Simulation summary

According to DFT (LDA), Rh3V (Pm-3m) has a density of states within about 0.2 eV of the Fermi level of 0.595 states/eV per atom and a mean Fermi velocity of 4.858 10⁵ m/s.

According to DFT (LDA), SnGaAg (I4mm) ((001) plane strained biaxially by -1%) has a density of states within about 0.2 eV of the Fermi level of 0.415 states/eV per atom.

At the DFT (LDA) level, Ga4N3P (P3m1) shows a density of states within about 0.2 eV of the Fermi level of 0.053 states/eV per atom.

According to PW91, L21 Co2FeSi ((001) plane strained biaxially by +0.5%) (remark: doubtful) has a density of states within about 0.2 eV of the Fermi level of 0.981 states/eV per atom and a spin polarisation near the Fermi level of -60.87 %.

At the DFT-r2SCAN level, copper gallium sulfide (CuGaS2) (P3m1) (ε_biax = -3% in the (0001) plane, all other strains zero) (remark: doubtful) shows a density of states within about 0.2 eV of the Fermi level of 0.028 states/eV per atom.

According to rev-vdW-DF2, cobalt ditelluride (CoTe2) (P6_3/mmc) has a density of states within about 0.2 eV of the Fermi level of 0.721 states/eV per atom.

According to DFT-PBEsol, MnFeCo3Ni3 (R-3m) has a density of states within about 0.2 eV of the Fermi level of 1.204 states/eV per atom, a spin polarisation near the Fermi level of -11.43 % and a largest spin moment on one atom of 2.712 μB.

According to DFT-PBE, PbTiO2Te (I4mm) (at 10 GPa) has a density of states within about 0.2 eV of the Fermi level of 0.265 states/eV per atom.